DFT results

compound & symmetry & functional & result \\
\hline
orthorhombic Ag2 Ga1 Sn1 Sr1 & Imm2 & r2SCAN meta-GGA & Ga quadrupolar coupling magnitude 4.73 MHz; highest-frequency Ga NQR line 2.61 MHz; V_zz(Sn) -7.56 ×10²¹ V/m²; quadrupole asymmetry parameter for tin 0.48 \\
NbSe2IBr & P-1 & r2SCAN+rVV10 & I quadrupolar coupling magnitude 657 MHz; highest-frequency I NQR line 180 MHz; V_zz(Br) -25.3 ×10²¹ V/m²; quadrupole asymmetry parameter for bromine 0.90; Br quadrupolar coupling magnitude 189 MHz; highest-frequency Br NQR line 106 MHz \\
NaVSe2 & R-3m & r2SCAN meta-GGA & V quadrupolar coupling magnitude 7.75 MHz; highest-frequency V NQR line 1.65 MHz; V_zz(Se) -4.54 ×10²¹ V/m²; quadrupole asymmetry parameter for selenium 0.26 \\
hexagonal Ge1 Ir1 Sr1 & P-6m2 & r2SCAN meta-GGA & Ge quadrupolar coupling magnitude 56.5 MHz; highest-frequency Ge NQR line 9.42 MHz \\
RbMnIBr2 & P21/m & r2SCAN+U+rVV10 & Mn quadrupolar coupling magnitude 46.3 MHz; highest-frequency Mn NQR line 12.9 MHz; V_zz(I) 24.1 ×10²¹ V/m²; quadrupole asymmetry parameter for iodine 0.36; I quadrupolar coupling magnitude 400 MHz; highest-frequency I NQR line 117 MHz \\
orthorhombic Mn1 Ni1 P2 & Pmc21 & r2SCAN meta-GGA & Ni quadrupolar coupling magnitude 4.43 MHz; highest-frequency Ni NQR line 2.27 MHz \\
HfTi2Pd & P4mm & r2SCAN meta-GGA & Pd quadrupolar coupling magnitude 120 MHz; highest-frequency Pd NQR line 36.1 MHz \\
tetragonal Ca1 Ga2 Te4 & I422 & r2SCAN+rVV10 & Ga quadrupolar coupling magnitude 4.31 MHz; highest-frequency Ga NQR line 2.19 MHz; V_zz(Te) -34.1 ×10²¹ V/m²; quadrupole asymmetry parameter for tellurium 0.38 \\